First-principles data

r2SCAN+D3(BJ) run on Ba1 N2 Sn2 (R3̄m) finished: average volume per atom = 19.5 Å³ per atom